DFT results

Compound	Symmetry	System	Theory	Remark	Result	lab value
Au	-	(111) slab, approximately 7 Å thick, with Cu on the outermost Au sites	r2SCAN meta-GGA	-	average DOS within approximately ±0.2 eV of the Fermi level 0.327 states/eV per atom	-
AgSb	P4/mmm	-	PET-OMat-S (machine-learned potential)	-	mean atomic volume 23.1 Å³ per atom	-
Cu2 Ge2 La1	I4/mmm	neutral H interstitial, 25-atom simulation cell, with respect to the elemental phases	PET-OMAD-S (machine-learned potential)	-	E_f 0.30 eV	-
AlGaPAs	Pmc21	(010) surface, 13.6 Å film	PET-MAD-S 1.6 (machine-learned potential)	-	surface energy 0.66 J/m^2	-
B20 RuSi	-	(001) face, t_film = 7.1 Å	DFT (PBE)	-	surface energy 2.12 J/m^2	-
O3 Rb2 Sn2	R-3m	-	DFT (PBEsol)	-	heat of formation -1.49 eV per atom	-
WMo3S8	P1	Ta substituting for Mo (site 2 of 3), 1 in 12	PBE+D3(BJ)	-	lattice parameter a 3.169 Å; lattice parameter b 5.489 Å; length of lattice vector c 12.02 Å; average distance from the dopant site to its 6 nearest neighbors 2.437 Å; ΔV_atom/V_atom -0.220 %	-
NiAs-type CrTe	-	(10-10) face, t_film = 10.5 Å	DFT-LDA	-	theoretical band gap E_g 0.00 eV	bulk CrTe (B8_1 (NiAs type), P63/mmc): band gap 0 eV (metallic, no gap)
S5 Se1 Sn2 Ti1	P3m1	As-for-S substitution (site 2 of 5), 1/20 substitution	PBE+D3(BJ)	-	lattice parameter a 3.599 Å; length of lattice vector c 17.43 Å; average distance from the dopant site to its 3 nearest neighbors 2.708 Å; ΔV_atom/V_atom 0.233 %	-
4H-SiC	-	B-for-Si substitution (site 1 of 2), 1/16 substitution	DFT (PBEsol)	-	substitution energy E_sub 2.40 eV	-
Co1 Ge2 Ru1 V2	Pmn21	(100) face, t_film = 5.7 Å	r2SCAN meta-GGA	-	vacuum work function 4.58 eV	-
L-SbOF	-	neutral missing Sb atom, supercell size: 24 atoms	PBE+D3(BJ)	-	total spin moment per cell 1 μB; maximum site-projected spin moment 0.126 μB	-
Ce3ZrO8	Pm-3m	-	RPBE	doubtful: it includes the strain energy of another functional's geometry	heat of formation -3.20 eV per atom	-
Al1 Sb1	F-43m	-	MACE-MPA-0 (machine-learned potential)	-	compression modulus 54 GPa	bulk modulus 58.2 GPa (zincblende)
MnGa4	Im-3m	neutral Ga-on-Mn antisite, 30-atom cell, Mn-rich	SevenNet-0 (machine-learned potential)	-	E_f 2.01 eV	-
MnPSe3	C2/m	-	rev-vdW-DF2	-	average layer-to-layer distance 6.637 Å	-
CsLiS	P63/mmc	(11-20) surface, 8.5 Å film	HSE06@PBE	-	theoretical min. direct gap 3.000 eV	-
GaAlN2	Pmn21	(100) surface, 6.3 Å film	PBE+D3(BJ)	-	ionization energy 5.91 eV	-
Cs3TeF	Pm-3m	As substituting for Te, 1 in 7	r2SCAN meta-GGA	-	theoretical largest energy gap near the Fermi level 1.393 eV; theoretical energy of the lowest unoccupied state relative to the highest occupied state 0.573 eV	-
Ta2NbC3	P-3m1	neutral C vacancy (next to 6 Ta), 24-atom cell, from the pure elements	PET-OMat-S (machine-learned potential)	-	E_f 0.31 eV	-
Co1 Fe2 Ni1	P4/mmm	(110) face, t_film = 6.0 Å	BLYP	doubtful: it includes the strain energy of another functional's geometry	surface energy 1.49 J/m^2	-
Au1 Cu3 Sn4	C2/m	Cd-for-Au substitution, 1/4 substitution	PET-OMat-S (machine-learned potential)	-	substitution energy E_sub 0.97 eV	-
In4AsP2N	P-42m	-	DFT-LDA	-	alloy formation enthalpy from the P-43m parent compounds In4AsP3 and In4AsN3 51.04 meV per atom	-
ReSb4	P-1	(010) surface, 6.5 Å film	optB88-vdW	-	average DOS within approximately ±0.2 eV of the Fermi level 0.541 states/eV per atom	-